First-principles data

crystal & symmetry & system & theory & remark & vacuum work function [eV] \\
\hline
intermetallic NiAu$_3$ & #123 & (110) surface, 4.1 Å film & PBEsol+SOC & - & 5.42 \\
intermetallic Y$_5$Au$_4$Al & #123 & (110) surface, 5.0 Å film & GAM & - & 3.22 \\
LiZrRhSn & F-43m & (110) surface, 9.0 Å film & N12 & - & 2.83 \\
intermetallic MgY$_2$Sc & - & (110) slab, about 7 Å thick, with Ag for the outermost Mg & LDA & - & 3.16 \\
Ca3Au9Sn2 & C2/m & (001) surface, 13.4 Å film & HSE & - & 3.64 \\
scandium palladium silicide (ScPdSi) & #62 & (001) surface, 14.9 Å film & r²SCAN+SOC & - & 3.35 \\
intermetallic LaRhAgGa$_2$ & #129 & (100) surface, 8.6 Å film & r²SCAN+D3(BJ)-ATM+SOC & - & 3.84 \\
titanium rhodium boride (Ti$_2$Rh$_6$B) & #225 & (111) surface, 9.0 Å film & BLYP & - & 4.57 \\
ZrFeSb & P63mc & (10-10) surface, 11.2 Å film & GGA-PBEsol & - & 4.43 \\
TiRh3 & P63/mmc & (0001) surface, 10.8 Å film & HSE & - & 4.45 \\
intermetallic Nb$_3$V$_3$Pt$_2$ & #155 & (10-10) surface, 6.1 Å film & GGA-PBEsol & - & 4.14 \\
TiPSe & - & (001) slab, about 12 Å thick (on the ordered crystal's own axes), with Te for the outermost Se & SOGGA & - & 4.72 \\
SrNiGeN & #129 & (100) surface, 5.6 Å film & GGA-PBEsol & - & 3.36 \\
intermetallic TiV$_2$Ru & #216 & (110) surface, 10.6 Å film & HSE & - & 4.54 \\
vanadium nickel germanide (VNi$_2$Ge) & - & (010) slab, about 8 Å thick (on the ordered crystal's own axes), with Co for the outermost Ni & SOGGA & - & 4.61 \\
CaMn2NP & - & (100) film, about 7 Å thick (on the ordered crystal's own axes), with Zn for the outermost Mn & HSE12s & doubtful: this k-mesh is coarse for a metal & 4.00 \\